{"formula": "amorphous In-Zn oxide (In:Zn = 2:1)", "case": "In atom (bonded to 5 O and 1 H; to 6 O without the defect; 2.02 Å from the defect) at an O vacancy holding one H (charge +1; as H on metal; the missing O was bonded to 3 In; nearest metals In at 2.0 Å, In at 2.3 Å, In at 3.4 Å, In at 3.6 Å and In at 3.8 Å)", "xc": "r2SCAN", "remark": "not checked against measurements; a learned potential made the glass; without the cell's charged background, about 0.2 eV higher per unit of positive charge; with the core hole its sign may differ", "initial-state In 1s core-level binding energy shift relative to the In average in the defect-free film [eV]": -0.01, "defect-induced initial-state shift in the In 1s binding energy of the same atom [eV]": 0.30}